Computed values

[r2SCAN with semicore states] underdense amorphous InGaZnO4 of density 5.53 g/cm³, O atom (bonded to 1 In, 1 Ga and 1 Zn at 1.90 to 2.09 Å), quenched structure 7, no defects (remark: such values missed their lab check; a learned potential made the glass): ¹⁷O NMR quadrupolar coupling parameter C_Q = 3.98 MHz